r²SCAN+rVV10 run on α-cristobalite SiO₂(101) surface with 4.9 single silanol groups per nm², band of the antisymmetric Si-O stretch of O bonded to two Si (one mode per cell) at the reacting site before the step O-SiMe3* + MgCp2 → O-Mg(C5H5)* + Si(C5H5)Me3 (earlier: SiMe3(NMe2) binds at O-H and loses NMe2 as HNMe2), A_cell = 1.6 nm² finished: avg. bond length (stretching bonds) = 1.626 Å, Cartesian force constant of the bonded pair projected onto the bond axis = 25.6 eV/Å²
r²SCAN+rVV10 run on hydroxylated monoclinic HfO2(-111), with 2.3 terminal OH and 2.3 bridging OH per nm², band of the C-H stretch of CH2 bonded to Al and C (the higher in wavenumber of 2 such; one mode per cell) at the reacting site after the step O-H* + AlEt3 → O-AlEt2* + C2H6, 1.3 nm² cell (remark: the product may have lower forms) finished: avg. bond length (stretching bonds) = 1.101 Å, Cartesian force constant of the bonded pair projected onto the bond axis = 28.5 eV/Å²